{"compound": "tetragonal BaRu2GeAs", "space_group": "I4mm, No. 107", "method": "DFT-HSE06", "remark": "without LO-TO splitting", "highest zone-center phonon [cm-1]": 291}
{"compound": "SnSi4C2Ge3", "space_group": "Imm2", "method": "DFT-PBEsol", "remark": "without LO-TO splitting", "highest zone-center phonon [cm-1]": 707}